Calculated properties

We ran r²SCAN on Sc4Ir3Zn [I4/mmm, tetragonal] and found that its reflectivity for light of wavelength 450 nm is 34 %, its reflectivity for light of wavelength 550 nm is 41 %, its reflectivity for light of wavelength 633 nm is 57 % and its reflectivity for light of wavelength 650 nm is 59 %.
We ran r²SCAN on CrRh2O6 [P42/mnm, tetragonal] and found that its reflectivity for light of wavelength 450 nm is 33 %, its reflectivity for light of wavelength 550 nm is 26 %, its reflectivity for light of wavelength 633 nm is 21 % and its reflectivity for light of wavelength 650 nm is 20 %.
When Y4RhGa12 [Im-3m, cubic] is calculated with r²SCAN, the reflectivity for light of wavelength 450 nm is 60 %, the reflectivity for light of wavelength 550 nm is 56 %, the reflectivity for light of wavelength 633 nm is 60 % and the reflectivity for light of wavelength 650 nm is 61 %.
We ran r²SCAN on Ni2AuAl2 [P4/mbm, tetragonal] and found that its reflectivity for light of wavelength 450 nm is 55 %, its reflectivity for light of wavelength 550 nm is 55 %, its reflectivity for light of wavelength 633 nm is 55 % and its reflectivity for light of wavelength 650 nm is 53 %.
When La3Ag4Zn4 [Immm] is calculated with r²SCAN, the reflectivity for light of wavelength 450 nm is 58 %, the reflectivity for light of wavelength 550 nm is 64 %, the reflectivity for light of wavelength 633 nm is 66 % and the reflectivity for light of wavelength 650 nm is 67 %.
We ran r²SCAN on WRu2Be [Fm-3m, cubic] and found that its reflectivity for light of wavelength 450 nm is 61 %, its reflectivity for light of wavelength 550 nm is 59 %, its reflectivity for light of wavelength 633 nm is 55 % and its reflectivity for light of wavelength 650 nm is 55 %.
We ran r²SCAN on ZrTi2 [Cmcm, orthorhombic] and found that its reflectivity for light of wavelength 450 nm is 58 %, its reflectivity for light of wavelength 550 nm is 59 %, its reflectivity for light of wavelength 633 nm is 59 % and its reflectivity for light of wavelength 650 nm is 59 %.
When CuAl2 [I41/amd, tetragonal] is calculated with r²SCAN, the reflectivity for light of wavelength 450 nm is 76 %, the reflectivity for light of wavelength 550 nm is 75 %, the reflectivity for light of wavelength 633 nm is 75 % and the reflectivity for light of wavelength 650 nm is 75 %.
We ran r²SCAN on Sc4PdSnO [Cmcm, orthorhombic] and found that its reflectivity for light of wavelength 450 nm is 44 %, its reflectivity for light of wavelength 550 nm is 50 %, its reflectivity for light of wavelength 633 nm is 50 % and its reflectivity for light of wavelength 650 nm is 49 %.
We ran r²SCAN on Fe3Co5 [Fmmm] and found that its reflectivity for light of wavelength 450 nm is 54 %, its reflectivity for light of wavelength 550 nm is 53 %, its reflectivity for light of wavelength 633 nm is 53 % and its reflectivity for light of wavelength 650 nm is 53 %.
We ran r²SCAN on Pd3Se2 [R32, rhombohedral] and found that its reflectivity for light of wavelength 450 nm is 53 %, its reflectivity for light of wavelength 550 nm is 63 %, its reflectivity for light of wavelength 633 nm is 56 % and its reflectivity for light of wavelength 650 nm is 57 %.
When CeAu3Al7 [R-3c, rhombohedral] is calculated with r²SCAN, the reflectivity for light of wavelength 450 nm is 56 %, the reflectivity for light of wavelength 550 nm is 57 %, the reflectivity for light of wavelength 633 nm is 59 % and the reflectivity for light of wavelength 650 nm is 58 %.
We ran r²SCAN on Y2RhGa6 [P-3m1, trigonal] and found that its reflectivity for light of wavelength 450 nm is 55 %, its reflectivity for light of wavelength 550 nm is 53 %, its reflectivity for light of wavelength 633 nm is 57 % and its reflectivity for light of wavelength 650 nm is 58 %.
When La2Ag7Al3 [P2/m, monoclinic] is calculated with r²SCAN, the reflectivity for light of wavelength 450 nm is 46 %, the reflectivity for light of wavelength 550 nm is 56 %, the reflectivity for light of wavelength 633 nm is 59 % and the reflectivity for light of wavelength 650 nm is 60 %.
When Mn3Ru [Cmcm, orthorhombic] is calculated with r²SCAN, the reflectivity for light of wavelength 450 nm is 54 %, the reflectivity for light of wavelength 550 nm is 55 %, the reflectivity for light of wavelength 633 nm is 54 % and the reflectivity for light of wavelength 650 nm is 54 %.
We ran r²SCAN on La2AgZn3In4 [P-4m2, tetragonal] and found that its reflectivity for light of wavelength 450 nm is 54 %, its reflectivity for light of wavelength 550 nm is 55 %, its reflectivity for light of wavelength 633 nm is 58 % and its reflectivity for light of wavelength 650 nm is 58 %.
We ran r²SCAN on SrMg2Sn2 [P21/m, monoclinic] and found that its reflectivity for light of wavelength 450 nm is 57 %, its reflectivity for light of wavelength 550 nm is 51 %, its reflectivity for light of wavelength 633 nm is 46 % and its reflectivity for light of wavelength 650 nm is 46 %.
When Mg3Si2 [P4/mbm, tetragonal] is calculated with r²SCAN, the reflectivity for light of wavelength 450 nm is 53 %, the reflectivity for light of wavelength 550 nm is 53 %, the reflectivity for light of wavelength 633 nm is 52 % and the reflectivity for light of wavelength 650 nm is 55 %.
We ran r²SCAN on Hf2RuIr [Cmcm, orthorhombic] and found that its reflectivity for light of wavelength 450 nm is 46 %, its reflectivity for light of wavelength 550 nm is 48 %, its reflectivity for light of wavelength 633 nm is 52 % and its reflectivity for light of wavelength 650 nm is 52 %.
We ran r²SCAN on Ta2Pd5Pt5 [C2/m] and found that its reflectivity for light of wavelength 450 nm is 59 %, its reflectivity for light of wavelength 550 nm is 60 %, its reflectivity for light of wavelength 633 nm is 62 % and its reflectivity for light of wavelength 650 nm is 62 %.
When BaRh2In5 [Immm] is calculated with r²SCAN, the reflectivity for light of wavelength 450 nm is 43 %, the reflectivity for light of wavelength 550 nm is 59 %, the reflectivity for light of wavelength 633 nm is 61 % and the reflectivity for light of wavelength 650 nm is 61 %.
When YRh2Si [Cmcm, orthorhombic] is calculated with r²SCAN, the reflectivity for light of wavelength 450 nm is 55 %, the reflectivity for light of wavelength 550 nm is 56 %, the reflectivity for light of wavelength 633 nm is 60 % and the reflectivity for light of wavelength 650 nm is 60 %.
We ran r²SCAN on Mg8RhBi2 [C2/m, monoclinic] and found that its reflectivity for light of wavelength 450 nm is 58 %, its reflectivity for light of wavelength 550 nm is 59 %, its reflectivity for light of wavelength 633 nm is 56 % and its reflectivity for light of wavelength 650 nm is 55 %.
When LuScNi4 [F-43m] is calculated with r²SCAN, the reflectivity for light of wavelength 450 nm is 58 %, the reflectivity for light of wavelength 550 nm is 62 %, the reflectivity for light of wavelength 633 nm is 71 % and the reflectivity for light of wavelength 650 nm is 71 %.
When Au9Zn4 [I4/m, tetragonal] is calculated with r²SCAN, the reflectivity for light of wavelength 450 nm is 60 %, the reflectivity for light of wavelength 550 nm is 68 %, the reflectivity for light of wavelength 633 nm is 78 % and the reflectivity for light of wavelength 650 nm is 81 %.
We ran r²SCAN on ThAl3 [P63/mmc] and found that its reflectivity for light of wavelength 450 nm is 64 %, its reflectivity for light of wavelength 550 nm is 66 %, its reflectivity for light of wavelength 633 nm is 65 % and its reflectivity for light of wavelength 650 nm is 65 %.
When FeNi6Cu [P-6m2] is calculated with r²SCAN, the reflectivity for light of wavelength 450 nm is 65 %, the reflectivity for light of wavelength 550 nm is 67 %, the reflectivity for light of wavelength 633 nm is 68 % and the reflectivity for light of wavelength 650 nm is 69 %.
We ran r²SCAN on Hf3NbPd2 [P4/mmm, tetragonal] and found that its reflectivity for light of wavelength 450 nm is 42 %, its reflectivity for light of wavelength 550 nm is 57 %, its reflectivity for light of wavelength 633 nm is 64 % and its reflectivity for light of wavelength 650 nm is 66 %.
When Zr3TiC2Sb2 [P3m1, trigonal] is calculated with r²SCAN, the reflectivity for light of wavelength 450 nm is 43 %, the reflectivity for light of wavelength 550 nm is 51 %, the reflectivity for light of wavelength 633 nm is 53 % and the reflectivity for light of wavelength 650 nm is 54 %.
We ran r²SCAN on LaCoP [I41md, tetragonal] and found that its reflectivity for light of wavelength 450 nm is 39 %, its reflectivity for light of wavelength 550 nm is 42 %, its reflectivity for light of wavelength 633 nm is 47 % and its reflectivity for light of wavelength 650 nm is 48 %.
We ran r2SCAN+rVV10 on La3IrBiO [P21/m, monoclinic] and found that its reflectivity for light of wavelength 450 nm is 41 %, its reflectivity for light of wavelength 550 nm is 46 %, its reflectivity for light of wavelength 633 nm is 41 % and its reflectivity for light of wavelength 650 nm is 40 %.
When Ba3In2Sn2 [Immm] is calculated with r²SCAN, the reflectivity for light of wavelength 450 nm is 45 %, the reflectivity for light of wavelength 550 nm is 47 %, the reflectivity for light of wavelength 633 nm is 44 % and the reflectivity for light of wavelength 650 nm is 43 %.